DFT results

| compound | system | theory | remark | U_eff (q = 0) [eV] | U_eff (q = -1) [eV] |
|---|---|---|---|---|---|
| N vacancy near the interface of SiO2 on Si3N4 (model 2) | at a depth of 2.2 Å in amorphous Si<sub>3</sub>N<sub>4</sub> from interface 2, 3-fold coordinated by Si | HSE06 hybrid DFT | one site in one model; this method missed its lab check | -0.49 | 1.94 |